r²SCAN predicts that trigonal MgZn$_2$P$_2$ (P$\bar{3}$m1, no. 164) has an electronic permittivity of 10.60, a lowest optical vibration at Γ of 99 cm⁻¹, a highest vibration at Γ, with the longitudinal shift of 344 cm⁻¹ and a mean frequency of the polar vibrations of 194 cm⁻¹.
HSE06 predicts that monoclinic PbTi$_2$O$_6$ (C2/m, no. 12) has an electronic permittivity of 5.57, a lowest optical vibration at Γ of 102 cm⁻¹ and a highest vibration at Γ, with the longitudinal shift of 841 cm⁻¹.
r²SCAN predicts that orthorhombic bismuth metasilicate (Bi$_2$SiO$_5$) (Cmc2$_1$, no. 36) has an electronic permittivity of 4.56, a lowest optical vibration at Γ of 54 cm⁻¹, a highest vibration at Γ, with the longitudinal shift of 1076 cm⁻¹ and a mean frequency of the polar vibrations of 80 cm⁻¹.
HSEsol gives hexagonal InAl$_3$Te$_4$ (P6$_3$mc, no. 186) an electronic permittivity of 7.23, a lowest optical vibration at Γ of 9 cm⁻¹ and a highest vibration at Γ, with the longitudinal shift of 439 cm⁻¹.
r²SCAN gives tetragonal RbCO (I4/mmm, no. 139) an electronic permittivity of 2.67, a lowest optical vibration at Γ of 35 cm⁻¹, a highest vibration at Γ, with the longitudinal shift of 2270 cm⁻¹, a lowest polar vibration of 133 cm⁻¹ and a static birefringence of 0.444.
HSE06, on the structure from r2SCAN+U gives orthorhombic CsTiVF$_6$ (Imma, no. 74) an electronic permittivity of 2.34.
HSEsol gives rhombohedral Al$_4$SnS$_8$ (R3m, no. 160) an electronic permittivity of 5.96, a lowest optical vibration at Γ of 81 cm⁻¹ and a highest vibration at Γ, with the longitudinal shift of 490 cm⁻¹.
HSE06, on the structure from r2SCAN+U gives triclinic Na$_2$LiMn(CO$_3$)(PO$_4$) (P1, no. 1) an electronic permittivity of 2.47.
r²SCAN predicts that monoclinic CdAl$_4$O$_7$ (C2/c, no. 15) has an electronic permittivity of 2.86, a lowest optical vibration at Γ of 94 cm⁻¹, a highest vibration at Γ, with the longitudinal shift of 988 cm⁻¹ and a mean frequency of the polar vibrations of 145 cm⁻¹.
HSEsol predicts that monoclinic Cu$_2$Ga$_2$Te$_3$Se (C2, no. 5) has an electronic permittivity of 9.32, a lowest optical vibration at Γ of 61 cm⁻¹ and a highest vibration at Γ, with the longitudinal shift of 248 cm⁻¹.
r2SCANh gives monoclinic Na$_3$GeTe$_3$ (P2$_1$/c, no. 14) an electronic permittivity of 5.42, a lowest optical vibration at Γ of 16 cm⁻¹ and a highest vibration at Γ, with the longitudinal shift of 276 cm⁻¹.
r2SCANh predicts that ErCuSe2 (P3m1) has an electronic permittivity of 7.70, a lowest optical vibration at Γ of 74 cm⁻¹ and a highest vibration at Γ, with the longitudinal shift of 230 cm⁻¹.
HSE06+D3 predicts that CuPt-ordered Ga$_2$AsP has an electronic permittivity of 9.55, a lowest optical vibration at Γ of 71 cm⁻¹ and a highest vibration at Γ, with the longitudinal shift of 397 cm⁻¹.
HSE06, on the structure from r2SCAN gives cubic Gd$_3$YO$_6$ (Ia$\bar{3}$, no. 206) an electronic permittivity of 3.69.
HSEsol gives tetragonal AgIn$_3$Sb$_2$Te$_2$ (P$\bar{4}$m2, no. 115) an electronic permittivity of 11.37, a lowest optical vibration at Γ of 35 cm⁻¹ and a highest vibration at Γ, with the longitudinal shift of 195 cm⁻¹.
r2SCANh gives cubic YSc$_3$O$_6$ (Ia$\bar{3}$, no. 206) an electronic permittivity of 3.95, a lowest optical vibration at Γ of 105 cm⁻¹ and a highest vibration at Γ, with the longitudinal shift of 713 cm⁻¹.